Ti₃GaC (#221) was studied in DFT (r2SCAN), where its cell volume per atom equals 14.3 Å³ per atom.

Rb₂Te₂ (#55) was studied in r²SCAN+rVV10, where its cell volume per atom equals 38.8 Å³ per atom.